Simulation summary

## InGaZnO4 in a low-density amorphous state at 5.53 g/cm³, H atom (of a hydroxyl; nearest O at 0.981 and 1.83 Å; its O has Zn at 1.93 Å (which has 4 O), Ga at 1.96 Å (5 O)) at interstitial H (charge -1; as a hydroxyl; nearest metals Ga at 2.4 Å, Zn at 2.5 Å, Zn at 2.5 Å, Zn at 2.9 Å and Ga at 3.1 Å)
LAK on r2SCAN geometries results
remark: such values missed their lab check, which had only other elements; a learned potential made the glass; it may ionize in a larger cell; metals trap two of the electrons, and in HSE06 such forms are almost never as stable as charge +1; includes a lasting rearrangement of the glass
C_Q (e²qQ/h) of ²H: 0.237 MHz
asymmetry parameter of the nuclear quadrupole interaction: 0.06

## the reaction CH3C(CH3)NH* → CH3C(CH3)N* + H* on Mo(111)
optB88-vdW//rev-vdW-DF2 results
remark: the same calculation in rev-vdW-DF2 missed its lab check
E_TS − E_IS, with the adsorbed reactant as initial state: 1.05 eV
E_a,app (from the gas-phase reactant): -1.01 eV